Computed values

Zn2SSe in #156 (-1.5% uniaxial strain parallel to [0001]) was studied in GGA-PBEsol, where its theoretical smallest direct gap equals 1.538 eV.

Within LAK, GaYN2 in #123 is found to have a theoretical band gap of 0.0 eV.

Within PET-MAD-S 1.6 (machine-learned potential), Hf3NbC2N2 in #8 (-4.5% axial strain along [001] at fixed cross-section) is found to have an energy relative to the unstrained cell of 33.34 meV/atom and a uniaxial stress, positive in tension of -21.00 GPa.

Within r²SCAN, an ultrathin sheet of CdCl2 is found to have an electron affinity of 3.7 eV.

Within r²SCAN+rVV10, IrCu in P4/mmm (on the lattice of AlCu) is found to have a density of states within about 0.2 eV of the Fermi level of 0.855 states/eV per atom, a mean Fermi velocity of 4.687 10⁵ m/s, a spin polarisation near the Fermi level of -18.54 % and a largest spin moment on one atom of 0.770 μB.

KI in #225 was studied in GW (G0W0 from PBE), where its theoretical smallest direct gap equals 6.007 eV. Measurements on it find a band gap of 6.2 eV (B1 (NaCl-type)).

Within GGA-PBEsol, CaSrSn2O6 in #123 is found to have a bulk modulus of 159 GPa.

SiC in #194 was studied in r²SCAN+D4, where its density of states within about 0.2 eV of the Fermi level equals 0.074 states/eV per atom.